Computed values

* Zr5Si2As in Fmmm, neutral Si interstitial, 32-atom cell: r²SCAN maximum host-atom displacement Δr_max 0.906 Å